formula & symmetry & system & functional & mean atomic volume [Å³ per atom] \\
\hline
monoclinic ordered HfSe$_{1.25}$S$_{0.75}$ & Pm & Pm configuration, 50% heteroatomic pairs & rVV10 & 25.0 \\